First-principles data

r2SCAN run on tetragonal Th2CuAuAl6 (#99) finished: main component Vzz of the EFG tensor at Au = 6.51 ×10²¹ V/m², electric field gradient asymmetry η at the gold nucleus = 0.00
r2SCAN+SOC run on tetragonal TiV2Fe3 (#123) finished: m_orb(Ti) for M ∥ c = -0.023 μ_B, Ti orbital moment for magnetization along the a axis = -0.023 μ_B
r2SCAN+rVV10 with HSE06 band edges run on P-3m1 Sb2Te(0001) on Pnma Cd2GeAs4(100) (remark: this method failed a lab check: a barrier's change between two metals on one substrate) finished: Schottky barrier height for electrons = 0.45 eV, Schottky barrier height for holes = 0.28 eV
r2SCAN+SOC run on monoclinic Ca2MgMnSe4 (#10) finished: magnetocrystalline anisotropy K = 0.022 MJ/m³, magnetocrystalline energy = 0.025 meV per magnetic atom